DFT results

At the CCSD(T)//ωB97X-D3(BJ) level, the gas-phase dissociative ionization e⁻ + Ga(dmae) → Ga⁺ + dmae + 2 e⁻ (dmae: 2-dimethylaminoethoxo) (remark: not checked against measurements) shows a thermochemical threshold energy at 0 K of 10.53 eV.